Computed values

KSrP (Pnma, No. 62) by DFT-r2SCAN -> magnetization M 0.00 μ_B/atom
CaGe4O9 (C2) by PBEsol, with the gap widened to HSE06's -> optical dielectric constant ε∞ with the gap opened to match HSE06 3.2, total (electronic + ionic) dielectric constant with the gap shifted to that of HSE06 12.6
ZrCuSn (Pnma, No. 62) by DFT-r2SCAN -> intrinsic resistivity at 300 K 32.0 uOhm cm
BaAg2GeS4 (I-42m, No. 121) by r²SCAN with independent particles and HSE06's gap -> spread in the absorption edge across light polarizations 0.24 eV, independent-particle electronic dielectric constant 5.73, photovoltaic efficiency limit for an absorber thickness of 30 nm 0.8 %, α(589 nm) 0.00 per μm